Simulation summary

With WC, we obtain for CuCdS2 in C2/m a density of states within about 0.2 eV of the Fermi level of 0.350 states/eV per atom and a mean Fermi velocity of 5.135 10⁵ m/s.
With r²SCAN, we obtain for B2 ruthenium aluminide in Pm-3m (ε_[001] = -4.5%, uniaxial) a density of states within about 0.2 eV of the Fermi level of 0.696 states/eV per atom, a mean Fermi velocity of 6.131 10⁵ m/s, an energy relative to the unstrained cell of 23.77 meV/atom and a uniaxial stress, positive in tension of -13.17 GPa.
With SCAN, we obtain for ReMn5Pt2 in Amm2 (ε_[001] = -1.6%, uniaxial) a density of states within about 0.2 eV of the Fermi level of 0.464 states/eV per atom.
Calculations on AgCrTe2 in P-3m1 with GGA-PBEsol yield a density of states within about 0.2 eV of the Fermi level of 0.296 states/eV per atom, a mean Fermi velocity of 4.279 10⁵ m/s, a spin polarisation near the Fermi level of 60.62 % and a largest spin moment on one atom of 3.130 μB.